DFT results

The ligand transfer F* + Al(CH3)3 → CH3* + AlF(CH3)2, which hands CH3 to a top Al atom (originally bonded to 3 O and 3 F; already with 1 CH3 in place of as many F) on fluorinated α-Al2O3(0001), θ(F) = 15.3 nm⁻² (cell area 1.37 nm²) was studied in r2SCAN+rVV10, where its zero-point correction to the adsorption energy before reaction equals 0.02 eV.

Within ωB97X-D3(BJ), the reactant complex of the gas-phase oxidative addition Rh(EtCp)(CO) + H2O → RhH(EtCp)(OH)(CO) (singlet state) is found to have an entropy at 298 K and 1 bar relative to the separated reactants of -141.1 J/(mol K) and a total Hirshfeld charge on the first reactant's atoms of -0.17 e.